Calculated properties

Calculations on Y4Ni3C5 (space group C2/m) with the RPA on formation and cohesion (on r2SCAN's orbitals) yield an E_f (RPA) of -0.41 eV atom⁻¹ and an atomisation energy per atom within the random phase approximation (RPA) of 5.86 eV atom⁻¹.